1. AgRu3La6 [P21/m]: r2SCAN volume per atom 29 Å3/atom
2. ordered K2Se0.5S0.5 [R-3m]: r2SCAN+rVV10 volume per atom 35 Å3/atom
3. potassium tetraperoxotantalate(V) [I-42m]: r2SCAN volume per atom 15 Å3/atom
4. nickel digermanide [C2/m]: r2SCAN volume per atom 15 Å3/atom
5. Bi2Sr6ON [Fm-3m]: r2SCAN+rVV10 volume per atom 28 Å3/atom
6. PuMnCeO6 [P42nm]: r2SCAN+U volume per atom 14 Å3/atom
7. Cs2Mg3Br8 [C2/m]: r2SCAN+rVV10 volume per atom 34 Å3/atom
8. Ag2SrTe2 [Pnma]: r2SCAN+rVV10 volume per atom 28 Å3/atom